DFT results

Ta6Pt7 in R-3m by EAM (force field) -> C44 35.85 GPa, isotropic Poisson ratio (VRH) 0.389